Computed values

compound, theory, remark, breaking Si-C bond distance at the TS [Å], "ν‡ (magnitude of the imaginary frequency, fixed slab) [cm^-1]", total net Bader charge of the adsorbed species in the TS geometry [e], zero-point vibrational energy correction to the forward reaction barrier [eV]
reaction [CH3][N]1[SiH]2[N]([CH3])[C]12[CH3]* → cyclo[C(CH3)N(CH3)SiHN(CH3)]* on Co(0001), rev-vdW-DF2, it probably has a faster way to split; an earlier saddle may be higher; further bonds break past the saddle, 2.55, 164, -0.17, 0.01